First-principles data

1. intermetallic HfSc2Fe (P4/mmm), same cell size and shape as HfTi2Fe: LDA theoretical band gap 0.00 eV